{"compound": "Ta2Te2Se", "system": "neutral vacant tellurium site (VTe) (site 1 of 2) in a sheet, cell size N_atoms = 30", "method": "HISS", "calculated max. energy gap near E_F [eV]": 0.321, "calculated electronic gap between occupied and empty levels [eV]": 0.321}